Simulation summary

compound  symmetry  case  functional  remark  theoretical energy gap [eV]
AgCu8(0001)  R-3  6.3 Å thick film  HSE06 hybrid DFT  -  0.0
ordered Mg0.5Zn0.5Te(001)  Pnma  11.5 Å thick film  HSE06 hybrid DFT  -  2.6
Cd3ZnTe4  Pmc21  -  SOGGA  -  0.7
YZr4Ru5  P4/mmm  -  DFT (PBEsol)  -  0.0
PdTa8  I4/mmm  -  HSE03  -  0.0
Ca8PN4  F-43m  (001) surface, 15.7 Å film  optPBE-vdW  -  0.0
Fe2MnNi2Pd  -  (110) film, ≈7-Å-thick layer, indices in the ordered crystal's lattice basis  r2SCAN meta-GGA  -  0.0
Nb3Al2  P4/mbm  -  HSE06 hybrid DFT  -  0.0
AgPt2Te3(0001)  P-3m1  10.3 Å thick film  HSE06 hybrid DFT  doubtful  0.3
ordered Mg0.2Cd0.8O(001)  I4/m  6.9 Å thick film  DFT (PBEsol)  -  0.4
AuPd6Zn2  -  (010) film, t_film ≈ 11 Å, surface ∥ parent {001}_tet, Ni replacing the outermost Pd  HISS  -  0.0
AgAu8Pd2  C2/m  -  HSE06 hybrid DFT  -  0.0
ordered Mg0.25Hg0.25Zn0.5Te  P3m1  -  DFT (PBEsol)  -  0.5
MoTa2Ti6(0001)  P-3  8.4 Å thick film  HSE06 hybrid DFT  -  0.0
Au4In2Sb(0001)  R-3m  13.2 Å thick film  HSE06 hybrid DFT  -  0.0
WMoGe4  -  (110) film, about 9 Å thick, with V for the outermost Mo  HSE12  -  0.0
In3Te(110)  P4/mmm  5.6 Å thick film  HSE06 hybrid DFT  -  0.0
Ca5AuZn4  P4/mmm  (110) surface, 5.1 Å film  HSE06 hybrid DFT  -  0.0
La5Sb6Y(010)  C2/m  6.8 Å thick film  DFT (PBEsol)  -  0.0
Pb2SrTe3(11-20)  P-3m1  9.2 Å thick film  HSE06 hybrid DFT  -  2.0
CaAuBiSe3  P21/m  (010) surface, 8.1 Å film  HSE06 hybrid DFT  -  1.8
In2N4SiZn  I-42m  -  DFT-LDA  -  1.2
Zr2Sn  I4/mcm  (101) surface, 4.4 Å film  HISS  -  0.0
FeIr4Rh3  C2/m  (010) surface, 6.7 Å film  optB88-vdW  -  0.0